HSE06 on r2SCAN geometries run on amorphous InGaZnO4 of low density (4.75 g/cm³), Zn atom (bonded to 4 O; 3.65 Å from the defect) at an O vacancy (charge +2; the missing O was bonded to 1 In, 1 Ga and 1 Zn; nearest metals Zn at 2.0 Å, In at 2.3 Å, Ga at 2.9 Å, Zn at 3.2 Å and Ga at 3.3 Å) (remark: such values missed their lab check; a learned potential made the glass) finished: ⁶⁷Zn NMR quadrupolar coupling parameter C_Q = 42.0 MHz
DFT (r2SCAN) run on amorphous Ga-Zn-O with Ga:Zn = 1:5, Zn atom (bonded to 4 O; 3.95 Å from the defect) at interstitial H (charge -1; as a hydroxyl; nearest metals Zn at 2.2 Å, Ga at 2.3 Å, Zn at 2.5 Å, Zn at 2.6 Å and Zn at 2.7 Å) (remark: such values missed their lab check; a learned potential made the glass; metals trap two of the electrons, and in HSE06 such forms are almost never as stable as charge +1; includes a lasting rearrangement of the glass) finished: ⁶⁷Zn NMR quadrupolar coupling parameter C_Q = -16.7 MHz, electric-field-gradient (EFG) asymmetry η = 0.54
DFT (r2SCAN) run on amorphous mixed oxide of indium, gallium and zinc in the atomic proportions 4:2:3, Zn atom (bonded to 4 O at 1.93 to 1.99 Å), quenched sample no. 4, free of defects (remark: such values missed their lab check; a learned potential made the glass) finished: ⁶⁷Zn NMR quadrupolar coupling parameter C_Q = 19.8 MHz, electric-field-gradient (EFG) asymmetry η = 0.26
r2SCAN with semicore states run on amorphous In-Zn oxide (In:Zn = 1:1), Zn atom (bonded to 4 O at 1.93 to 1.98 Å) (the lower in coupling of 2 such), defect-free, quenched sample 3 (remark: such values missed their lab check; a learned potential made the glass) finished: ⁶⁷Zn NMR quadrupolar coupling parameter C_Q = 19.4 MHz
HSE06 on r2SCAN geometries run on amorphous mixed oxide of indium, gallium and zinc in the atomic proportions 2:1:3, Zn atom (bonded to 4 O; 2.56 Å from the defect) at interstitial H (charge -1; as a hydroxyl; nearest metals Zn at 2.4 Å, Zn at 2.6 Å, In at 2.7 Å, In at 2.7 Å and Zn at 2.8 Å) (remark: such values missed their lab check; a learned potential made the glass; it may ionize in a larger cell; metals trap two of the electrons, and in HSE06 such forms are almost never as stable as charge +1; includes a lasting rearrangement of the glass) finished: ⁶⁷Zn NMR quadrupolar coupling parameter C_Q = 14.4 MHz
DFT (r2SCAN) run on amorphous In-Zn-O with In:Zn = 1:3, Zn atom (bonded to 4 O; 3.83 Å from the defect) at interstitial H (charge +1; as a hydroxyl; nearest metals Zn at 2.3 Å, Zn at 2.3 Å, Zn at 2.5 Å, Zn at 2.5 Å and In at 2.6 Å) (remark: such values missed their lab check; a learned potential made the glass) finished: ⁶⁷Zn NMR quadrupolar coupling parameter C_Q = 17.7 MHz, electric-field-gradient (EFG) asymmetry η = 0.76
HSE06 on r2SCAN geometries run on amorphous In-Zn oxide (In:Zn = 1:5), Zn atom (bonded to 4 O; 3.66 Å from the defect) at an O vacancy (charge 0; the missing O was bonded to 1 In and 4 Zn; nearest metals Zn at 1.7 Å, Zn at 1.7 Å, In at 2.3 Å, Zn at 2.3 Å and Zn at 2.4 Å) (remark: such values missed their lab check; a learned potential made the glass; it may ionize in a larger cell) finished: ⁶⁷Zn NMR quadrupolar coupling parameter C_Q = -17.9 MHz
HSE06 on r2SCAN geometries run on amorphous mixed oxide of indium, gallium and zinc in the atomic proportions 3:1:1, Zn atom (bonded to 4 O; 3.09 Å from the defect) at interstitial H (charge -1; as a hydroxyl; nearest metals In at 2.5 Å, Zn at 2.7 Å, In at 2.7 Å, In at 2.8 Å and Zn at 3.1 Å) (remark: such values missed their lab check; a learned potential made the glass; it may ionize in a larger cell; metals trap two of the electrons, and in HSE06 such forms are almost never as stable as charge +1) finished: ⁶⁷Zn NMR quadrupolar coupling parameter C_Q = 23.9 MHz